Calculated properties

PdO$_2$ [Pnnm]
functional: HSE06
theoretical band gap: 1.46 eV

Ga$_6$LiSi [Cmce]
functional: HSE06
theoretical band gap: 1.27 eV

BaYbHf2O6 [Pmn21]
functional: HSE06
theoretical band gap: 2.32 eV

ThAl$_2$Ba$_3$O$_8$ [P2$_1$]
functional: HSE06
theoretical band gap: 5.81 eV

(SF3)(BF4) [I23]
functional: HSE06
theoretical band gap: 7.89 eV

PdTl$_2$As$_4$Se$_8$ [C2/c]
functional: HSE06
theoretical band gap: 0.86 eV

B$_2$PN [I$\bar{4}$2d]
functional: an optimally tuned hybrid
theoretical band gap: 3.57 eV

Cd4ZnSe5 [R3m]
functional: HSE06
theoretical band gap: 1.57 eV